DFT results

adsorbed SiH2I on Si-terminated Mo3Si(110) carrying 5.9 pre-adsorbed I per nm², lateral cell area: 1.35 nm² by optB88-vdW//rev-vdW-DF2 (remark: the same calculation in rev-vdW-DF2 missed its lab check on clean surfaces) => formation energy w.r.t. SiH4(g) + HI(g) + H2(g) -0.33 eV
Zr_Cu at the (101)[010] symmetric tilt grain boundary in θ-CuAl2, A = 0.92 nm² per solute by RPBE (remark: not checked against measurements; a lower structure of the clean boundary exists; a lower, rearranged form isn't counted; may depend strongly on the coverage) => Rice-Wang strengthening energy per solute atom (positive = strengthening, negative = embrittling), solute in its most stable site on either fracture surface -0.28 eV
ordered Hf0.5Zr0.5O2 (Pc), substitutional Ag impurity at the Hf site (Ag_{Hf}), total magnetic moment 1 μB for q = 0 and 0 μB for q = -1 by DD-r²SCAN (remark: the host also self-traps holes; from an extrapolated curve; such barriers missed their lab check, and real ones can be far lower) => ΔEb for hole capture, q = -1 (classical, from potential energy curves along the configuration coordinate) 0.10 eV
interstitial hydrogen in amorphous indium tin zinc oxide (In:Sn:Zn = 3:1:2) by HISS (remark: a learned potential made the glass; leaves out levels buried in the valence band) => standard deviation over sites of the occupied Kohn-Sham level of H, charge -1 0.18 eV
α-cristobalite SiO2(101) with 4.9 single silanols per nm², Si atom (in a molecule with no bond to the surface; bonded to 3 H and N) of intact adsorbed SiH3(NEt2), coverage 0.61 per nm² by HSE06 ΔSCF on r²SCAN+rVV10 geometries (remark: not checked against measurements) => core-level Si 2p3/2 binding-energy shift (relative to Si bonded to 3 H and N in gaseous SiH3(NEt2)) 0.28 eV
amorphous form of Ga2O3, O atom (bonded to 3 Ga; 2.85 Å from the defect) at an O vacancy (charge 0; the missing O was bonded to 3 Ga; nearest metals Ga at 1.5 Å, Ga at 1.6 Å, Ga at 2.1 Å, Ga at 3.2 Å and Ga at 3.4 Å) by HSE06 on r²SCAN geometries (remark: such values missed their lab check; a learned potential made the glass) => nuclear quadrupole coupling constant C_Q of ¹⁷O 5.32 MHz
NiSi (Pnma), randomly placed Ag atoms on Ni sites, 12.0 per 100 lattice sites, or 24% of the Ni sites by DFT (PBEsol) => rms displacement u_rms of atoms from their lattice sites 0.15 Å, ε_max, largest principal strain against the volume-matched perfect crystal, in any cell, ±2 pp 1.0 %
a-InGaZnO (In:Ga:Zn = 2:3:1), Ga atom (neighbours O at 1.84, 1.87 and 1.98 Å; nearest metal Zn at 2.62 Å; 2.44 Å from the defect) with the most spin in its sphere at an O vacancy holding one H (charge 0; as H on metal; the missing O was bonded to 3 In; nearest metals In at 2.0 Å, In at 2.1 Å, Ga at 2.4 Å, In at 2.6 Å and Ga at 3.1 Å) by LAK on r²SCAN geometries (remark: a learned potential made the glass; it may ionize in a larger cell; this form is never the stable one in HSE06) => Ns↑ − Ns↓ in the atom's PAW sphere 0.151 electrons, l = 1 projected spin population in the atom's PAW augmentation sphere 0.122 electrons, d component of the site-projected spin magnetisation (PAW sphere) 0.003 electrons